Computed values

| Crystal | Case | Theory | Remark | Result |
|---|---|---|---|---|
| gaseous CFBrI2⁺ | doublet, rearranged, cation of: bromofluorodiiodomethane | ωB97X-D3(BJ) | - | zero-point energy 0.246 eV; lowest harmonic wavenumber 115 cm-1; highest harmonic wavenumber 1181 cm-1 |
| gaseous Mo(CNMe)⁺ | sextet, cation of: (methyl isocyanide)molybdenum | ωB97X-D3(BJ) | - | zero-point energy 1.291 eV; lowest harmonic wavenumber 133 cm-1; highest harmonic wavenumber 3195 cm-1 |
| gaseous AsMe | name: methylarsenic | ωB97X-D3(BJ) | - | zero-point energy 0.974 eV; lowest harmonic wavenumber 607 cm-1; highest harmonic wavenumber 3146 cm-1 |
| gaseous Ir(EtCp)(cod)⁻ | doublet, anion of: (1,5-cyclooctadiene)(ethylcyclopentadienyl)iridium | ωB97X-D3(BJ) | the ion is at best metastable | zero-point energy 8.729 eV |
| gaseous BMe2(OMe) | name: methoxydimethylborane | ωB97X-D3(BJ) | - | zero-point energy 3.290 eV |
| gaseous Si(CH2SiMe3)F3⁻ | doublet, anion of: trifluoro(trimethylsilylmethyl)silane | ωB97X-D3(BJ) | the ion is at best metastable | zero-point energy 3.974 eV |
| gaseous Mo(CO)5 | name: pentacarbonylmolybdenum | ωB97X-D3(BJ) | - | zero-point energy 1.131 eV |
| gaseous SiF(OH)2⁺ | singlet, cation of: fluorodihydroxosilicon | ωB97X-D3(BJ) | - | zero-point energy 0.875 eV; lowest harmonic wavenumber 299 cm-1; highest harmonic wavenumber 3837 cm-1 |
| gaseous Zr(NEtMe)⁺ | triplet, rearranged, cation of: (ethylmethylamido)zirconium | ωB97X-D3(BJ) | - | zero-point energy 3.008 eV |
| gaseous GaF(OH)⁻ | singlet, anion of: fluoro(hydroxo)gallium | ωB97X-D3(BJ) | - | zero-point energy 0.386 eV |
| gaseous Hf(SiMe3)Cl3⁺ | doublet, cation of: trichloro(trimethylsilyl)hafnium | ωB97X-D3(BJ) | - | zero-point energy 3.116 eV |
| gaseous LaCl3(NH3)⁻ | doublet, anion of: amminetrichlorolanthanum | ωB97X-D3(BJ) | - | zero-point energy 1.081 eV; lowest harmonic wavenumber 47 cm-1; highest harmonic wavenumber 3643 cm-1 |